Simulation summary

- orthorhombic Cu2GeS4Zn: r2SCAN shear elastic modulus 37.2 GPa, elastic modulus 97.0 GPa, negative ratio of transverse to axial strain 0.30, ρ_calc 4.41 g/cm3, K 82.1 GPa, universal elastic anisotropy index 0.26 [expt.: density = 4.35 g/cm³ (orthorhombic)]
- MgPd2Te in P4/mmm: r2SCAN shear elastic modulus 29.1 GPa, elastic modulus 80.2 GPa, negative ratio of transverse to axial strain 0.38, ρ_calc 8.59 g/cm3, K 108 GPa, universal elastic anisotropy index 0.14
- C17H13AgClN3O4S in P-1: r2SCAN+rVV10 shear elastic modulus 9.3 GPa, elastic modulus 24.7 GPa, negative ratio of transverse to axial strain 0.32, ρ_calc 2.06 g/cm3, K 17.6 GPa, universal elastic anisotropy index 9.3
- La2IrCu in P21/m: r2SCAN shear elastic modulus 16.3 GPa, elastic modulus 45.3 GPa, negative ratio of transverse to axial strain 0.39, ρ_calc 9.06 g/cm3, K 67.6 GPa, universal elastic anisotropy index 0.91
- CoGa2Mg in P21/c: r2SCAN shear elastic modulus 61.8 GPa, elastic modulus 153 GPa, negative ratio of transverse to axial strain 0.24, ρ_calc 6.22 g/cm3, K 97.7 GPa, universal elastic anisotropy index 0.20
- GaKSi in P-6m2: r2SCAN shear elastic modulus 27.5 GPa, elastic modulus 66.1 GPa, negative ratio of transverse to axial strain 0.20, ρ_calc 2.80 g/cm3, K 32.4 GPa, universal elastic anisotropy index 2.3
- Pd2Pt8Zn in C2/m: r2SCAN shear elastic modulus 67.7 GPa, elastic modulus 186 GPa, negative ratio of transverse to axial strain 0.37, ρ_calc 18.5 g/cm3, K 242 GPa, universal elastic anisotropy index 0.43
- Ga2Te3 in Cc: r2SCAN+rVV10 shear elastic modulus 19.8 GPa, elastic modulus 49.0 GPa, negative ratio of transverse to axial strain 0.24, ρ_calc 5.56 g/cm3, K 30.6 GPa, universal elastic anisotropy index 0.86 [expt.: Ga2Te3 (α, F-43m): density = 5.57 g/cm³ (300 K)]
- AgCu2STe in P21/m: r2SCAN shear elastic modulus 9.3 GPa, elastic modulus 26.2 GPa, negative ratio of transverse to axial strain 0.41, ρ_calc 6.84 g/cm3, K 48.4 GPa, universal elastic anisotropy index 6.7
- FeVO4·H2O in P-1: r2SCAN+U shear elastic modulus 41.4 GPa, elastic modulus 102 GPa, negative ratio of transverse to axial strain 0.23, ρ_calc 3.28 g/cm3, K 60.0 GPa, universal elastic anisotropy index 0.88 [expt.: density = 3.28 g/cm³ (schubnelite)]
- Cu3Ni3Zn2 in Pmmm: r2SCAN shear elastic modulus 68.1 GPa, elastic modulus 181 GPa, negative ratio of transverse to axial strain 0.33, ρ_calc 9.09 g/cm3, K 174 GPa, universal elastic anisotropy index 2.2
- Am4Se5Sm in R-3m: r2SCAN+rVV10 shear elastic modulus 38.5 GPa, elastic modulus 95.6 GPa, negative ratio of transverse to axial strain 0.24, ρ_calc 9.52 g/cm3, K 61.3 GPa, universal elastic anisotropy index 2.1
- Ga3Ge2La3Rh in P-62m: r2SCAN shear elastic modulus 39.2 GPa, elastic modulus 99.6 GPa, negative ratio of transverse to axial strain 0.27, ρ_calc 7.17 g/cm3, K 71.4 GPa, universal elastic anisotropy index 1.1
- C2Hf4N in C2/m: r2SCAN shear elastic modulus 131 GPa, elastic modulus 324 GPa, negative ratio of transverse to axial strain 0.24, ρ_calc 12.9 g/cm3, K 206 GPa, universal elastic anisotropy index 0.31
- CrFe2Ni in I-4m2: r2SCAN shear elastic modulus 75.6 GPa, elastic modulus 195 GPa, negative ratio of transverse to axial strain 0.29, ρ_calc 7.89 g/cm3, K 155 GPa, universal elastic anisotropy index 1.7
- AuGa2MgSr in Imm2: r2SCAN shear elastic modulus 31.2 GPa, elastic modulus 80.0 GPa, negative ratio of transverse to axial strain 0.28, ρ_calc 6.74 g/cm3, K 60.6 GPa, universal elastic anisotropy index 0.19